When the reaction MoO2(acac)2 → C10H13MoO6* + H* (by C-H scission; MoO2(acac)2 = bis(acetylacetonato)dioxomolybdenum) at a full inhibitor layer of acetylacetone (enol) (bound by Hacac → C5H7O2* + ½ H2; 3.3 per nm²), less one molecule per cell, on Mo (110), bare (surface cell area 1.54 nm², p = 10 Pa) is calculated with transition-state theory on optB88-vdW//r²SCAN+rVV10 (remark: not checked against measurements; assumes that the H is carried off; the inhibitors move aside, over an unknown barrier; with estimated vibrations), the common logarithm of the net per-site reaction rate in s⁻¹ at 150 °C, competition from other reactions ignored is 4.0, the common logarithm of the net per-site reaction rate in s⁻¹ at 250 °C, competition from other reactions ignored is 4.1 and the common logarithm of the net per-site reaction rate in s⁻¹ at 350 °C, competition from other reactions ignored is 4.1. When the reaction [C4H7O2]* + Hf(NMe2)4 → NMe2* + [C4H7O2]Hf(NMe2)3 (Hf(NMe2)4 = tetrakis(dimethylamido)hafnium) at a full inhibitor layer of butanoic acid (bound by nPrCOOH + NH2* → C4H7O2* + NH3; 4.3 per nm²), less one molecule per cell, on a-Si₃N₄ with an areal density of 4.3 per nm² for NH₂ and 4.3 per nm² for NH (surface cell area 1.16 nm², p = 10 Pa) is calculated with transition-state theory on optB88-vdW//r²SCAN+rVV10 (remark: not checked against measurements; a higher saddle may lie on the way; its edge-sharing tetrahedra may be unusually reactive; one patch of a glass that a learned potential made; the slab has a lower form; with estimated vibrations), the common logarithm of the net per-site reaction rate in s⁻¹ at 150 °C, competition from other reactions ignored is -30.9, the common logarithm of the net per-site reaction rate in s⁻¹ at 250 °C, competition from other reactions ignored is -26.3 and the common logarithm of the net per-site reaction rate in s⁻¹ at 350 °C, competition from other reactions ignored is -23.1. When the reaction WF6 → WF5* + F* at a full inhibitor layer of acetic acid (bound by AcOH + OH* → C2H3O2* + H2O; 5.4 per nm²), less one molecule per cell, on a-Al₂O₃ (7.2 OH/nm²) (surface cell area 1.11 nm², p = 10 Pa) is calculated with transition-state theory on optB88-vdW//r²SCAN+rVV10 (remark: not checked against measurements; a higher saddle may lie on the way; a product has no bond to the surface, and might desorb; a surface atom is drawn up, over an unknown barrier; from a constrained structure, not a true saddle; one patch of a glass that a learned potential made; the reference layer relaxed to a lower form; the slab has a lower form; the top may be a constrained point on the way into the layer; with estimated vibrations), the common logarithm of the net per-site reaction rate in s⁻¹ at 250 °C, competition from other reactions ignored is -20.9, the common logarithm of the net per-site reaction rate in s⁻¹ at 400 °C, competition from other reactions ignored is -16.4 and the common logarithm of the net per-site reaction rate in s⁻¹ at 550 °C, competition from other reactions ignored is -13.7. When the reaction O-[C4H12NSi]* + Hf(NMe2)4 → O-Hf(NMe2)3* + [C4H12NSi]NMe2* (Hf(NMe2)4 = tetrakis(dimethylamido)hafnium) at a full inhibitor layer of bis(dimethylamino)dimethylsilane (bound by SiMe2(NMe2)2 + H* → SiC4H12N* + C2H7N; 2.3 per nm²) on hydroxylated monoclinic ZrO2(-111), with 4.5 bridging OH per nm² (1.33 nm² cell, gas at 10 Pa) is calculated with transition-state theory on optB88-vdW//r²SCAN+rVV10 (remark: not checked against measurements; from a constrained structure, not a true saddle; the final products' energy is unknown; the reference layer relaxed to a lower form; with estimated vibrations), the common logarithm of the net per-site reaction rate in s⁻¹ at 150 °C, competition from other reactions ignored is -47.6, the common logarithm of the net per-site reaction rate in s⁻¹ at 250 °C, competition from other reactions ignored is -40.1 and the common logarithm of the net per-site reaction rate in s⁻¹ at 350 °C, competition from other reactions ignored is -35.0. When the reaction MoF6 → MoF5* + F* on Cu (111), bare (surface cell area 0.88 nm², p = 10 Pa) is calculated with transition-state theory on optB88-vdW//r²SCAN+rVV10 (remark: r2SCAN+rVV10 missed its lab check on sticking probabilities; the product can fall back, so it assumes a further step that takes 1 s), the common logarithm of the net per-site reaction rate in s⁻¹ at 150 °C, competition from other reactions ignored is -12.8, the common logarithm of the net per-site reaction rate in s⁻¹ at 250 °C, competition from other reactions ignored is -12.2, the common logarithm of the net per-site reaction rate in s⁻¹ at 350 °C, competition from other reactions ignored is -12.1 and the common logarithm of the net per-site reaction rate in s⁻¹ at 450 °C, competition from other reactions ignored is -11.9. When the reaction O-H* + Mo(NtBu)2(NMe2)2 → O-Mo(NtBu)2(NMe2)* + HNMe2 (Mo(NtBu)2(NMe2)2 = bis(tert-butylimido)bis(dimethylamido)molybdenum) at a full inhibitor layer of acetic acid (bound by AcOH + OH* → C2H3O2* + H2O; 3.4 per nm²) on a-SiO₂ (4.1 OH/nm²) (surface cell area 1.45 nm², p = 10 Pa) is calculated with transition-state theory on rev-vdW-DF2//r²SCAN+rVV10 (remark: not checked against measurements; an unconfirmed saddle; one patch of a glass that a learned potential made; the separated products may be too high; the slab has a lower form; with estimated vibrations), the common logarithm of the net per-site reaction rate in s⁻¹ at 150 °C, competition from other reactions ignored is -7.1, the common logarithm of the net per-site reaction rate in s⁻¹ at 250 °C, competition from other reactions ignored is -6.9 and the common logarithm of the net per-site reaction rate in s⁻¹ at 350 °C, competition from other reactions ignored is -6.8. We ran transition-state theory on r²SCAN+rVV10 on the reaction WCl5 → WCl4* + Cl* on a-HfO₂ (6.7 OH/nm²) (surface cell area 1.19 nm², p = 10 Pa) (remark: this method missed its lab check on sticking probabilities; a higher saddle may lie on the way; includes a rearrangement of the surface; one patch of a glass that a learned potential made; other bonds change too; the product can fall back, so it assumes a further step that takes 1 s) and found that its common logarithm of the net per-site reaction rate in s⁻¹ at 150 °C, competition from other reactions ignored is 4.1, its common logarithm of the net per-site reaction rate in s⁻¹ at 250 °C, competition from other reactions ignored is 3.9, its common logarithm of the net per-site reaction rate in s⁻¹ at 350 °C, competition from other reactions ignored is 3.5 and its common logarithm of the net per-site reaction rate in s⁻¹ at 450 °C, competition from other reactions ignored is 3.1. When the reaction [C2H5O]* + Hf(MeCp)2Me(OMe) → Me* + [C2H5O]Hf(MeCp)2(OMe) (Hf(MeCp)2Me(OMe) = methoxo(methyl)bis(methylcyclopentadienyl)hafnium) at a full inhibitor layer of ethanol (bound by EtOH → C2H5O* + ½ H2; 6.7 per nm²), less one molecule per cell, on W (110), bare (surface cell area 1.48 nm², p = 10 Pa) is calculated with transition-state theory on rev-vdW-DF2//r²SCAN+rVV10 (remark: not checked against measurements; a higher saddle may lie on the way; an inhibitor lifts off the surface, over an unknown barrier; from a constrained structure, not a true saddle; includes a rearrangement of the surface; the reference layer relaxed to a lower form; the top may be a constrained point on the way into the layer; with estimated vibrations), the common logarithm of the net per-site reaction rate in s⁻¹ at 150 °C, competition from other reactions ignored is -29.5, the common logarithm of the net per-site reaction rate in s⁻¹ at 250 °C, competition from other reactions ignored is -24.8 and the common logarithm of the net per-site reaction rate in s⁻¹ at 350 °C, competition from other reactions ignored is -21.7. When the reaction Hf(NMe2)4 → Hf(NMe2)3* + NMe2* (Hf(NMe2)4 = tetrakis(dimethylamido)hafnium) at a full inhibitor layer of methoxytrimethylsilane (bound by SiMe3(OMe) → SiC4H11O* + ½ H2; 2.5 per nm²) on Ru (0001), bare (surface cell area 1.57 nm², p = 10 Pa) is calculated with transition-state theory on optB88-vdW//r²SCAN+rVV10 (remark: not checked against measurements; from a constrained structure, not a true saddle; the inhibitors move aside, over an unknown barrier; the product can fall back, so it assumes a further step that takes 1 s; with estimated vibrations), the common logarithm of the net per-site reaction rate in s⁻¹ at 150 °C, competition from other reactions ignored is -16.2, the common logarithm of the net per-site reaction rate in s⁻¹ at 250 °C, competition from other reactions ignored is -16.9 and the common logarithm of the net per-site reaction rate in s⁻¹ at 350 °C, competition from other reactions ignored is -17.4. When the reaction O-H* + Hf(NMe2)4 → O-Hf(NMe2)3* + HNMe2 (Hf(NMe2)4 = tetrakis(dimethylamido)hafnium) at a full inhibitor layer of (dimethylamino)trimethylsilane (bound by SiMe3(NMe2) + H* → SiC3H9* + C2H7N; 2.5 per nm²), less one molecule per cell, on disordered RuO2 layer on Ru(0001), with 3.8 OH per nm² (a model of ruthenium's native oxide) (1.57 nm² cell, gas at 10 Pa) is calculated with transition-state theory on r²SCAN+rVV10 (remark: not checked against measurements; from a constrained structure, not a true saddle; one patch of a glass that a learned potential made; the top may be a constrained point on the way into the layer; with estimated vibrations), the common logarithm of the net per-site reaction rate in s⁻¹ at 150 °C, competition from other reactions ignored is -1.3, the common logarithm of the net per-site reaction rate in s⁻¹ at 250 °C, competition from other reactions ignored is -1.7 and the common logarithm of the net per-site reaction rate in s⁻¹ at 350 °C, competition from other reactions ignored is -1.9. When the reaction MoCl5 → MoCl4* + Cl* at a full inhibitor layer of 1,2,4-triazole (bound by triazole → C2H2N3* + ½ H2; 5.6 per nm²) on bare TiN(100) (1.78 nm² cell, gas at 10 Pa) is calculated with transition-state theory on r²SCAN+rVV10 (remark: not checked against measurements; its electronic state is in doubt; the product can fall back, so it assumes a further step that takes 1 s; with estimated vibrations), the common logarithm of the net per-site reaction rate in s⁻¹ at 250 °C, competition from other reactions ignored is -6.6, the common logarithm of the net per-site reaction rate in s⁻¹ at 400 °C, competition from other reactions ignored is -5.8 and the common logarithm of the net per-site reaction rate in s⁻¹ at 550 °C, competition from other reactions ignored is -7.0.